First-principles data

YRh5SnP2 [P4/mmm] by r2SCAN → DOS within ~0.4 eV of E_F 0.384 states/eV per atom
Sc₄GaC₂Bi [No. 187], neutral scandium vacancy defect (Vac_Sc) (site 1 of 2), 32-site supercell by r2SCAN → DOS within ~0.4 eV of E_F 0.435 states/eV per atom